{"formula": "Zr2Nb3C2N3", "sg": "No. 160", "case": "under 12 GPa", "xc": "r2SCAN+rVV10", "density of states within about 0.2 eV of the Fermi level [states/eV per atom]": 0.314}